{"compound": "gaseous TiCl3(NMe2)", "system": "name: trichloro(dimethylamido)titanium", "method": "ωB97X-D3(BJ)", "shortest Ti-Cl distance (center to ligand) [Å]": 2.184, "longest Ti-Cl distance (center to ligand) [Å]": 2.202, "Ti-N distance [Å]": 1.813, "smallest Cl-Ti-Cl angle [degrees]": 110, "largest Cl-Ti-Cl angle [degrees]": 112, "Cl-Ti-N angle [degrees]": 108}
{"compound": "gaseous TiCl3(dmae)", "system": "dmae: 2-dimethylaminoethoxo", "method": "PBE0-D3(BJ)", "shortest Ti-Cl distance (centre to ligand) [Å]": 2.214, "longest Ti-Cl distance (centre to ligand) [Å]": 2.235, "Ti-O distance (centre to ligand) [Å]": 1.784, "Ti-N distance (centre to ligand) [Å]": 2.407, "intrinsic atomic orbital charge on the central Ti [e]": 1.29, "Bader charge on the central Ti [e]": 2.16}
{"compound": "gaseous TiCl4(NH3)", "system": "name: amminetetrachlorotitanium", "method": "ωB97X-D3(BJ)", "shortest Ti-Cl distance (center to ligand) [Å]": 2.189, "longest Ti-Cl distance (center to ligand) [Å]": 2.204, "Ti-N distance [Å]": 2.273, "smallest Cl-Ti-Cl angle [degrees]": 98, "largest Cl-Ti-Cl angle [degrees]": 118, "smallest Cl-Ti-N angle [degrees]": 82}